{"formula": "As2SO2", "sg": "P1", "case": "P1 order with 67% unlike pairs", "xc": "HSE06+D3", "unit-cell parameter a [Å]": 9.094, "length of lattice vector b [Å]": 4.849, "unit-cell parameter c [Å]": 5.401, "volumetric mass density [g/cc]": 3.388, "mean distance to the closest neighbouring atom [Å]": 1.878}
{"formula": "Mg2HfIn", "sg": "P4/mmm", "xc": "HSE06", "lowest zone-center optical phonon frequency (negative if imaginary) [cm^-1]": 116.7}
{"formula": "Sn3Si5C6Ge2", "sg": "P3m1", "case": "under biaxial strain of +0.8% in the (0001) plane", "xc": "HSE06", "N(E) within ~0.4 eV of E_F [states/eV per atom]": 0.083}
{"formula": "ZrSi3CGe3", "sg": "P3m1", "xc": "GFN1-xTB (tight binding)", "bulk modulus B_0 [GPa]": 88}